Computed values

RPBE at r2SCAN's lattice predicts that a Ti substitutional on Mg adjacent to a N substitutional on O (TiMg–NO) in B1 magnesium monoxide (charge +1, C4v symmetry, local vibrational mode: the only one, mainly a stretch of Ti-N) (remark: its lab check passed, but had no case like this) has a harmonic vibrational wavenumber of 812 cm⁻¹. r2SCAN+rVV10//rev-vdW-DF2 predicts that decomposition of SiH₃CH₃* to CH₃* + SiH₃* on C54-structured TiSi₂(111) with Si termination and a precoverage of 5.9 I/nm² (1.36 nm² surface supercell) (remark: the same calculation in rev-vdW-DF2 missed its lab check on clean surfaces' barriers; the layer has a lower arrangement that the search missed; DFT didn't follow the whole path; it binds differently on the clean surface) has a TS energy shift, covered minus clean surface, gas-referenced of 1.01 eV. optB88-vdW//rev-vdW-DF2 predicts that the dissociation of adsorbed CH₃CH₂I into adsorbed CH₃CHI and H on I-precovered Ru(0001) (4.9 I atoms per nm²) (1.02 nm² surface supercell) (remark: not checked against measurements) has a ΔEr (each adsorbed species calculated separately) of 0.43 eV. r2SCAN meta-GGA gives an O atom (bonded to 3 In and 1 Ga at 1.94 to 2.21 Å) in amorphous In-Ga-Zn oxide (In:Ga:Zn = 10:1:1) (defect-free, quenched sample 6) (remark: such values missed their lab check; a learned potential made the glass) a C_Q(¹⁷O) of -2.12 MHz and a η (EFG) of 0.47. HSE06//r2SCAN+rVV10 predicts that a rearranged form of bare β-Si3N4(0001), after replacing 2 N by 3 O at 4.0 places per nm² (1.50 nm² cell) (remark: a rebuilt layer, which a real surface needn't reach) has a vacuum-level shift ΔE_vac from the unmodified surface, with the slab-interior potential as reference of 0.59 eV. r2SCAN on HSE06 geometries predicts that a Sr substitutional on Al (SrAl) in wurtzite aluminium nitride in P6₃mc (charge state 0, total spin 1/2, point group approx. Cs) has a total spin population on the Al atoms of -0.01 electrons, a total spin population on the N atoms of 0.95 electrons and a total spin population on the Sr atoms of 0.05 electrons. r2SCAN ΔSCF on r2SCAN+rVV10 geometries gives a Si atom (in C3H7Cl2Si; bonded to C and 2 Cl, and to O of the surface) of reacted Si(nPr)Cl3 (split into C3H7Cl2Si (on Cu and O) and Cl (on Cu)) on clean Cu₂O(111) (surface concentration Γ = 0.81 nm⁻²) (remark: its lab check passed, but had no case like this; another termination may be more stable; the surface is metastable, as it has a lower form; includes a rearrangement of the slab; other products may be lower; less sure, as electrons probably drifted into a level that the hole pulls down) a Si 2p3/2 binding energy (referenced to the vacuum level of the adsorbate-free surface, calibrated to one measured line) of 107.84 eV. DD-PBE0 on HSE06 geometries predicts that a Sb substitutional adjacent to an Au substitutional (SbSi–AuSi) in elemental silicon-I (charge -1, spin 1/2, about Cs symmetry, nucleus: Au with 3 Si at 2.35 to 2.37 Å and 1 Sb at 2.64 Å, part of the defect and with the most spin) has a spin density integrated over the atom's Voronoi cell of 0.183 electrons. ωB97X-D3(BJ) gives gaseous TiF2I2 an electric dipole moment of 0.73 D. HSE06//r2SCAN+rVV10 predicts that Br-for-H exchanged 4H-SiC(0001̄) (12.2 per nm²) starting from one H on every top C (surface unit cell of 0.98 nm²) (remark: a rebuilt layer, which a real surface needn't reach; on the hexagonally stacked one of this polytype's two terraces; r2SCAN+rVV10 missed its lab check on level shifts) has a vacuum-level shift ΔE_vac from the unmodified surface, with the slab-interior potential as reference of 2.37 eV. RPBE on r2SCAN geometries gives Cr diffusion via vacancies in tantalum(III) nitride (TaN) in P6̄2m (Ta-site substitutional–vacancy pair, vacancy also on the Ta site) (remark: not checked against measurements; may not be converged with the cell's size) a solute–vacancy binding enthalpy at 0 K (positive when the pair is bound) of -0.11 eV. rev-vdW-DF2 predicts that MoO₂Cl₂(a) → MoO₂Cl(a) + Cl(a) on Si-terminated Mo₃Si(110) predosed to a coverage of 14.8 H atoms/nm² (1.35 nm² surface supercell) (remark: this method missed its lab check on clean surfaces' barriers; the layer rearranges into a higher form than its reference, and a lower one may exist) has an ETS − E(gas-phase reactant) of -1.86 eV and a TS energy shift, covered minus clean surface, gas-referenced of 0.81 eV. rev-vdW-DF2 predicts that the band of the O-H stretch of hydrogen-bonded OH bonded to Ga (one mode per cell) at the reacting site after the step O-H* + MoO2Cl2 → O-MoO2Cl* + HCl on GaAs(110) surface with each top-layer Ga capped by one OH and each top-layer As by one H (1.4 nm² supercell) (remark: the product may have lower forms) has a mean bond length ⟨r⟩ of the stretching bonds of 0.982 Å. optB88-vdW//rev-vdW-DF2 gives the reaction CHCHCCHC* → CHCHCCH* + C* on Rh(100) (remark: the same calculation in rev-vdW-DF2 missed its lab check) an intrinsic activation energy of the surface step, from the adsorbed reactant of 1.14 eV. DD-PBE0 on HSE06 geometries predicts that a Cl substitutional on O adjacent to a Ca substitutional on Zr (ClO–CaZr) in monoclinic zirconium(IV) oxide in P2₁/c (charge -2, spin 1/2, on the O site with 3 Zr at a mean 2.09 Å, about C1 symmetry, nucleus: Cl with 2 Zr at 2.44 to 2.47 Å, 3 O at 2.62 to 2.78 Å and 1 Ca at 2.66 Å, part of the defect, 2.47 Å from the atom with the most spin) (remark: the isotropic part lacks core polarization) has a Fermi contact term for ³⁵Cl of -2.09 MHz and an anisotropic ³⁵Cl hyperfine parameter b (A∥ = a + 2b) of -0.36 MHz. harmonic transition-state theory on RPBE//rev-vdW-DF2 gives the Mo(NH₃)I₂(ad) → Mo(NH₂)(HI)I(ad) step on the Mo/N termination of β-Mo₂N(001) (remark: the barrier may be far too high, as the path may not begin at the reactant's lowest pose; only an estimate, as no saddle converged) a 200 °C forward rate constant, log10(k/s⁻¹) of -10.6, a 300 °C forward rate constant, log10(k/s⁻¹) of -6.3, a 400 °C forward rate constant, log10(k/s⁻¹) of -3.2 and a 300 °C reverse rate constant, log10(k/s⁻¹) of 2.8.